Calculated properties

In the lab, bulk CdAg2GeS4 (orthorhombic) shows a band gap of 2.32 eV. According to HSE06, the (100) surface of CdAg$_2$GeS$_4$ in I$\bar{4}$2m (d$_{slab}$ = 13.9 Å) has a computed E$_g$ of 1.66 eV.
At the N12 level, a (10$\bar{1}$1) surface slab of YSi$_2$ (yttrium disilicide) (around 8 angstroms thick, outermost silicon swapped out for tin) shows a computed E$_g$ of 0.00 eV.
According to HSE06@PBE, Hg$_2$TeO$_4$ in P2/c has a computed E$_g$ of 1.36 eV.
At the PBEsol0 level, Sn$_2$Ge$_2$RuP$_4$ in P1 shows a computed E$_g$ of 2.08 eV.
According to HSE06, GaAl4P4Sb in C2 has a computed E$_g$ of 1.36 eV.
According to PBEsol, Mg3Zn2SSe4 in C2 has a computed E$_g$ of 2.11 eV.
At the HISS level, the (110) surface of PaO$_2$ (protactinium dioxide) in Fm$\bar{3}$m (d$_{slab}$ = 9.5 Å) shows a computed E$_g$ of 0.00 eV.
At the TM level, SnPt$_6$Sc$_8$Ge in Fmm2 shows a computed E$_g$ of 0.00 eV.
According to GW (G0W0@r²SCAN), In$_3$BiS$_6$ in P2$_1$/m has a computed E$_g$ of 2.49 eV.
At the r²SCAN level, Bi$_2$Ca$_2$Sr$_2$S in Fmmm shows a computed E$_g$ of 1.12 eV.
At the HSE06 level, IrK$_2$Cl$_2$Br$_4$ in C2/m (remark: doubtful) shows a computed E$_g$ of 0.84 eV.
According to r²SCAN, a (110) surface slab of In$_4$Eu (around 9 angstroms thick, outermost indium swapped out for magnesium) has a computed E$_g$ of 0.00 eV.